* a single Cu adatom on Al(111) with Mn in a quarter of its top layer: DFT (PBEsol) (remark: the adatom is metastable, as it's lower once it enters or rearranges the surface; the adatom is partly embedded, or the surface buckles under it; the added element's arrangement is assumed) energy change on exchange with a surface atom -0.065 eV
* Zn/Mg(0001) (single adatom): r²SCAN+rVV10 energy change on exchange with a surface atom -0.390 eV